[rev-vdW-DF2] atomic C adsorbate/Rh(100) system: nearest surface Rh distance from adsorbate C = 1.99 Å